DFT results

Calculations on a two-atom system of uncharged Cl and Ta in free space (lowest-energy state found, with respect to the isolated atoms) with scalar-relativistic PBE0 (remark: not checked against measurements) yield an interaction energy ΔE_int at 0.3 Å of 7244.9 eV, an interaction energy ΔE_int at 0.35 Å of 4837.9 eV, an interaction energy ΔE_int at 0.4 Å of 3347.5 eV, an interaction energy ΔE_int at 0.45 Å of 2356.3 eV, an interaction energy ΔE_int at 0.5 Å of 1685.8 eV and an interaction energy ΔE_int at 0.6 Å of 920.9 eV.
With scalar-relativistic PBE0, we obtain for a two-atom system of uncharged Ga and Cd in free space (lowest-energy state found, with respect to the isolated atoms) (remark: not checked against measurements) an interaction energy ΔE_int at 0.3 Å of 9211.6 eV, an interaction energy ΔE_int at 0.35 Å of 6162.7 eV, an interaction energy ΔE_int at 0.4 Å of 4314.3 eV, an interaction energy ΔE_int at 0.45 Å of 3103.5 eV, an interaction energy ΔE_int at 0.5 Å of 2209.4 eV and an interaction energy ΔE_int at 0.6 Å of 1181.4 eV.
Calculations on an isolated pair of neutral K and Pb atoms (lowest electronic state found, relative to the separate atoms) with scalar-relativistic Hartree-Fock (remark: not checked against measurements; lacks spin-orbit coupling, which matters here) yield an interaction energy ΔE_int at 2.8 Å of -0.340 eV.
Calculations on a two-atom system of uncharged Rh and Cs in free space (lowest-energy state found, with respect to the isolated atoms) with scalar-relativistic ωB97M-V (remark: not checked against measurements) yield an interaction energy ΔE_int at 1.4 Å of 42.18 eV, an interaction energy ΔE_int at 1.5 Å of 25.78 eV, an interaction energy ΔE_int at 1.6 Å of 15.20 eV, an interaction energy ΔE_int at 1.8 Å of 4.012 eV, an interaction energy ΔE_int at 2 Å of -0.298 eV and an interaction energy ΔE_int at 2.2 Å of -1.598 eV.
Calculations on a two-atom system of uncharged Cr and Hg in free space (lowest-energy state found, with respect to the isolated atoms) with scalar-relativistic r²SCAN (remark: not checked against measurements) yield an interaction energy ΔE_int at 2.2 Å of 0.865 eV, an interaction energy ΔE_int at 2.4 Å of 0.054 eV and an interaction energy ΔE_int at 2.6 Å of -0.250 eV.
With scalar-relativistic Hartree-Fock, we obtain for a two-atom system of uncharged Kr and Tl in free space (lowest-energy state found, with respect to the isolated atoms) (remark: not checked against measurements; lacks spin-orbit coupling, which matters here) an interaction energy ΔE_int at 3 Å of 0.403 eV, an interaction energy ΔE_int at 3.25 Å of 0.195 eV and an interaction energy ΔE_int at 3.5 Å of 0.093 eV.
Calculations on a two-atom system of uncharged C and Os in free space (lowest-energy state found, with respect to the isolated atoms) with scalar-relativistic LDA (remark: not checked against measurements) yield an interaction energy ΔE_int at 0.5 Å of 687.0 eV, an interaction energy ΔE_int at 0.6 Å of 378.3 eV and an interaction energy ΔE_int at 0.7 Å of 213.2 eV.
With scalar-relativistic CCSD(T), we obtain for a two-atom system of uncharged Ti and Co in free space (lowest-energy state found, with respect to the isolated atoms) (remark: not checked against measurements) an interaction energy ΔE_int at 1.4 Å of 2.652 eV.
Calculations on a two-atom system of uncharged P and Tc in free space (lowest-energy state found, with respect to the isolated atoms) with scalar-relativistic PBE0 (remark: not checked against measurements) yield an interaction energy ΔE_int at 0.2 Å of 11588.1 eV, an interaction energy ΔE_int at 0.25 Å of 7093.9 eV, an interaction energy ΔE_int at 0.3 Å of 4653.7 eV, an interaction energy ΔE_int at 0.35 Å of 3238.0 eV, an interaction energy ΔE_int at 0.4 Å of 2311.6 eV and an interaction energy ΔE_int at 0.45 Å of 1649.6 eV.
Calculations on the Al–Al pair (neutral atoms, isolated) (lowest-energy state found, with respect to the isolated atoms) with scalar-relativistic PBE0 (remark: not checked against measurements) yield an interaction energy ΔE_int at 0.8 Å of 105.6 eV, an interaction energy ΔE_int at 0.9 Å of 68.74 eV, an interaction energy ΔE_int at 1 Å of 46.97 eV, an interaction energy ΔE_int at 1.1 Å of 33.34 eV, an interaction energy ΔE_int at 1.2 Å of 24.25 eV and an interaction energy ΔE_int at 1.3 Å of 17.70 eV.
Calculations on an isolated pair of neutral Li and Te atoms (lowest electronic state found, relative to the separate atoms) with scalar-relativistic Hartree-Fock (remark: not checked against measurements) yield an interaction energy ΔE_int at 0.1 Å of 10381.5 eV, an interaction energy ΔE_int at 0.125 Å of 7173.2 eV, an interaction energy ΔE_int at 0.15 Å of 5243.5 eV, an interaction energy ΔE_int at 0.2 Å of 3126.6 eV, an interaction energy ΔE_int at 0.25 Å of 1996.9 eV and an interaction energy ΔE_int at 0.3 Å of 1325.5 eV.
Calculations on a two-atom system of uncharged Sr and Xe in free space (lowest-energy state found, with respect to the isolated atoms) with scalar-relativistic Hartree-Fock (remark: not checked against measurements) yield an interaction energy ΔE_int at 3.75 Å of 0.308 eV, an interaction energy ΔE_int at 4 Å of 0.214 eV and an interaction energy ΔE_int at 4.4 Å of 0.117 eV.
Calculations on a two-atom system of uncharged He and Al in free space (lowest-energy state found, with respect to the isolated atoms) with scalar-relativistic MP2 (remark: not checked against measurements) yield an interaction energy ΔE_int at 1.2 Å of 4.549 eV, an interaction energy ΔE_int at 1.3 Å of 3.204 eV, an interaction energy ΔE_int at 1.4 Å of 2.339 eV, an interaction energy ΔE_int at 1.5 Å of 1.762 eV, an interaction energy ΔE_int at 1.6 Å of 1.357 eV and an interaction energy ΔE_int at 1.8 Å of 0.829 eV.
With scalar-relativistic ωB97M-V, we obtain for a two-atom system of uncharged Mg and Y in free space (lowest-energy state found, with respect to the isolated atoms) (remark: not checked against measurements) an interaction energy ΔE_int at 0.5 Å of 975.1 eV, an interaction energy ΔE_int at 0.6 Å of 551.5 eV, an interaction energy ΔE_int at 0.7 Å of 326.9 eV, an interaction energy ΔE_int at 0.8 Å of 207.9 eV, an interaction energy ΔE_int at 0.9 Å of 140.5 eV and an interaction energy ΔE_int at 1 Å of 98.57 eV.
Calculations on a two-atom system of uncharged V and Xe in free space (lowest-energy state found, with respect to the isolated atoms) with scalar-relativistic ωB97M-V (remark: not checked against measurements) yield an interaction energy ΔE_int at 1.3 Å of 56.37 eV, an interaction energy ΔE_int at 1.4 Å of 39.15 eV, an interaction energy ΔE_int at 1.5 Å of 27.35 eV, an interaction energy ΔE_int at 1.6 Å of 19.09 eV, an interaction energy ΔE_int at 1.8 Å of 9.112 eV and an interaction energy ΔE_int at 2 Å of 4.270 eV.
Calculations on a two-atom system of uncharged Ne and Cl in free space (lowest-energy state found, with respect to the isolated atoms) with scalar-relativistic r²SCAN (remark: not checked against measurements) yield an interaction energy ΔE_int at 1.5 Å of 6.204 eV, an interaction energy ΔE_int at 1.6 Å of 4.264 eV, an interaction energy ΔE_int at 1.8 Å of 1.934 eV, an interaction energy ΔE_int at 2 Å of 0.834 eV, an interaction energy ΔE_int at 2.2 Å of 0.336 eV and an interaction energy ΔE_int at 2.4 Å of 0.120 eV.
Calculations on a two-atom system of uncharged Al and Ca in free space (lowest-energy state found, with respect to the isolated atoms) with scalar-relativistic Hartree-Fock (remark: not checked against measurements) yield an interaction energy ΔE_int at 0.45 Å of 860.6 eV, an interaction energy ΔE_int at 0.5 Å of 637.1 eV, an interaction energy ΔE_int at 0.6 Å of 376.6 eV, an interaction energy ΔE_int at 0.7 Å of 243.5 eV, an interaction energy ΔE_int at 0.8 Å of 167.7 eV and an interaction energy ΔE_int at 0.9 Å of 118.9 eV.
Calculations on an isolated pair of neutral Kr and Re atoms (lowest electronic state found, relative to the separate atoms) with scalar-relativistic ωB97M-V (remark: not checked against measurements) yield an interaction energy ΔE_int at 0.35 Å of 9189.7 eV, an interaction energy ΔE_int at 0.4 Å of 6302.6 eV, an interaction energy ΔE_int at 0.45 Å of 4449.5 eV, an interaction energy ΔE_int at 0.5 Å of 3178.3 eV, an interaction energy ΔE_int at 0.6 Å of 1666.2 eV and an interaction energy ΔE_int at 0.7 Å of 942.8 eV.
Calculations on a two-atom system of uncharged Co and Ge in free space (lowest-energy state found, with respect to the isolated atoms) with scalar-relativistic Hartree-Fock (remark: not checked against measurements) yield an interaction energy ΔE_int at 2 Å of 0.773 eV.
With scalar-relativistic Hartree-Fock, we obtain for a two-atom system of uncharged Tc and W in free space (lowest-energy state found, with respect to the isolated atoms) (remark: not checked against measurements; lacks spin-orbit coupling, which matters here) an interaction energy ΔE_int at 1.1 Å of 133.8 eV, an interaction energy ΔE_int at 1.2 Å of 81.08 eV, an interaction energy ΔE_int at 1.3 Å of 49.37 eV, an interaction energy ΔE_int at 1.4 Å of 30.16 eV, an interaction energy ΔE_int at 1.5 Å of 18.82 eV and an interaction energy ΔE_int at 1.6 Å of 11.95 eV.
Calculations on a two-atom system of uncharged B and Tl in free space (lowest-energy state found, with respect to the isolated atoms) with scalar-relativistic ωB97M-V (remark: not checked against measurements) yield an interaction energy ΔE_int at 0.2 Å of 6432.7 eV, an interaction energy ΔE_int at 0.25 Å of 3989.9 eV, an interaction energy ΔE_int at 0.3 Å of 2630.8 eV, an interaction energy ΔE_int at 0.35 Å of 1790.0 eV, an interaction energy ΔE_int at 0.4 Å of 1255.1 eV and an interaction energy ΔE_int at 0.45 Å of 907.9 eV.
Calculations on an isolated pair of neutral Li and Y atoms (lowest electronic state found, relative to the separate atoms) with scalar-relativistic MP2 (remark: not checked against measurements) yield an interaction energy ΔE_int at 0.35 Å of 753.5 eV, an interaction energy ΔE_int at 0.4 Å of 548.3 eV, an interaction energy ΔE_int at 0.45 Å of 403.2 eV, an interaction energy ΔE_int at 0.5 Å of 301.2 eV, an interaction energy ΔE_int at 0.6 Å of 177.2 eV and an interaction energy ΔE_int at 0.7 Å of 111.4 eV.
Calculations on a two-atom system of uncharged C and F in free space (lowest-energy state found, with respect to the isolated atoms) with scalar-relativistic ωB97M-V (remark: not checked against measurements) yield an interaction energy ΔE_int at 0.05 Å of 11172.6 eV, an interaction energy ΔE_int at 0.07 Å of 7154.7 eV, an interaction energy ΔE_int at 0.1 Å of 4289.1 eV, an interaction energy ΔE_int at 0.125 Å of 3019.3 eV, an interaction energy ΔE_int at 0.15 Å of 2215.7 eV and an interaction energy ΔE_int at 0.2 Å of 1303.4 eV.
With scalar-relativistic CCSD(T), we obtain for a two-atom system of uncharged Mn and Ga in free space (lowest-energy state found, with respect to the isolated atoms) (remark: not checked against measurements) an interaction energy ΔE_int at 0.25 Å of 8258.6 eV, an interaction energy ΔE_int at 0.3 Å of 5355.8 eV, an interaction energy ΔE_int at 0.35 Å of 3675.9 eV, an interaction energy ΔE_int at 0.4 Å of 2551.3 eV, an interaction energy ΔE_int at 0.45 Å of 1753.8 eV and an interaction energy ΔE_int at 0.5 Å of 1235.5 eV.